DFT results

The reaction [C2H5O]* + Ru(tmm)(CO)3 → [C2H5O]Ru(tmm)(CO)2* + CO (Ru(tmm)(CO)3 = tricarbonyl(trimethylenemethane)ruthenium) at a full inhibitor layer of ethanol (bound by EtOH + OH* → C2H5O* + H2O; 4.7 per nm²), less one molecule per cell, on a-Ta2O5 with a surface OH coverage of 4.7 per nm² (1.27 nm² surface unit cell, gas-phase pressure of 10 Pa) was studied in transition-state theory on optB88-vdW//r2SCAN+rVV10 (remark: not checked against measurements; an unconfirmed saddle; one patch of a glass that a learned potential made; the slab has a lower form; with estimated vibrations), where its log10 of the first-order rate constant for reaction of the adsorbed species, in s⁻¹, at 250 °C equals -4.4. Within DFT-r2SCAN, interstitial oxygen in tungsten silicide WSi2 in I4/mmm, no. 139 is found to have a relaxation volume in a 225-site supercell of 10.9 Å³, a shortest defect–Si distance of 1.80 Å and a net atomic charge of the O defect atom from Bader analysis of -1.68 e. The reaction O-H* + O-SiH2(NHtBu)* → (O)2SiH2* + tBuNH2 (later ligand exchange; following O-H* + SiH2(NHtBu)2 → O-SiH2(NHtBu)* + tBuNH2; the grafted Si is bonded to one O of the surface) on OH-terminated amorphous InGaZnO4 (6.9 OH/nm²) (surface cell area 1.16 nm²) was studied in r2SCAN+rVV10 (remark: this method missed its lab check on barriers; may be largely strain; one patch of a glass that a learned potential made; other bonds change too; the saddle covers only part of the step), where its overall reaction barrier, maximum energy rise from any state to a subsequent state, including product desorption equals 1.30 eV. O-deficient, Sc-doped monoclinic HfO2 (P21/c), 18.8% of cation sites holding Sc and 4.69% of O sites empty for charge neutrality (cell and ions relaxed to zero stress, single Hf26Sc6O61 SQS cell) was studied in DFT-r2SCAN (remark: not checked against measurements), where its mean high-frequency relative permittivity equals 4.43.